[PBEsol ΔSCF on HSE06 geometries] SiO2 on 4H-SiC(11-20), Si atom (bonded to 3 C at 1.91 to 2.07 Å; 0.0 Å from the defect's centre; 0.6 Å into the 4H-SiC from the interface) at a Si dangling bond (backed by three C) (charge -1; 0.6 Å into the 4H-SiC from the interface) in a stack (remark: atoms' shifts narrowly missed their lab check; one small model of the interface; the frozen core made Si's shifts 12% too large in test molecules): core-level Si 2p binding-energy shift (relative to the same atom without the defect) = -1.76 eV, initial-state part of the Si 2p shift (relative to the same atom without the defect) = -1.35 eV, final-state (screening) part of the Si 2p shift (relative to the same atom without the defect) = -0.41 eV
[r2SCAN ΔSCF on HSE06 geometries] SiO2/Si(110), Si atom (bonded to 1 O at 1.67 Å and 3 Si at 2.32 to 2.35 Å; 4.1 Å from the defect's centre; 1.0 Å into the Si from the interface) at a Si vacancy (charge 0; 1.0 Å into the Si from the interface) in a stack (remark: atoms' shifts narrowly missed their lab check; one small model of the interface; atoms move off their sites; the frozen core made Si's shifts 12% too large in test molecules; not converged with the cell's size): core-level Si 2p binding-energy shift (relative to the same atom without the defect) = -0.04 eV